DFT results

| compound | space group | theory | remark | result |
|---|---|---|---|---|
| BaSrNi₄Ge₂ | #187 | r2SCAN | - | resistivity times mean free path along worst axis 325 ×10⁻¹⁶ Ω m² |
| Sc₈P₃Te₄S | #166 | r2SCAN | - | plasma frequency 3.10 eV; rms Fermi velocity 4.20 ×10⁵ m/s; resistivity times mean free path 23.1 ×10⁻¹⁶ Ω m²; lowest plasma frequency 1.86 eV; highest plasma frequency 3.56 eV; resistivity times mean free path along best axis 17.8 ×10⁻¹⁶ Ω m² |
| C₆H₇NO₃S | #29 | HSE06 | - | calculated band gap 5.5 eV |
| Cs₃CaCd₂Br₉ | #164 | r2SCAN + spin-orbit coupling | - | valence spin splitting 0.00 meV; valence spin splitting coefficient α 0.00 eV Å; conduction spin splitting 0.00 meV; conduction spin splitting coefficient α 0.00 eV Å |
| ThFe4Sb12 | Im-3 | r2SCAN | - | energy above hull 66 meV/atom; cohesive energy 3.34 eV/atom; density 8.43 g/cm³; formation energy with spin-orbit coupling -0.092 eV/atom |
| C₉H₁₂N₂O₄ | #9 | r2SCAN+rVV10 | - | mean Bader charge (C) 0.59 e; mean Bader charge (H) 0.21 e; mean Bader charge (O) -1.26 e; mean Bader charge (N) -1.36 e |
| Cs₃Pm₂BiSe₆ | #12 | r2SCAN+rVV10 | 4f levels left out | energy above hull 0.0 meV/atom; density 5.64 g/cm³; formation energy with spin-orbit coupling -1.640 eV/atom |
| La3IrSb | Pnma | r2SCAN+rVV10 | - | volume 30 Å³/atom |